optB88-vdW gives SrTe (strontium telluride) (P63/mmc) (at 6 GPa) a minimum optical phonon frequency ω_min at the Γ point (imaginary modes negative) of 102.0 1/cm.
DFT-PBEsol predicts that BaSrAlGe (barium strontium aluminum germanide) (Amm2) has a Hill-averaged Poisson ratio of 0.233, a polycrystalline longitudinal sound velocity of 3.674 km s⁻¹, a polycrystalline transverse sound velocity of 2.169 km s⁻¹ and a Debye temperature derived from elastic moduli of 225.0 K.